Calculated properties

We ran r²SCAN on WRe₂B₆ in Cmcm and found that its E_form is -0.42 eV per atom.
When Ba₂CrWO₆ in I4/mmm is calculated with r²SCAN+U, the atomic volume is 13.8 Å3/atom.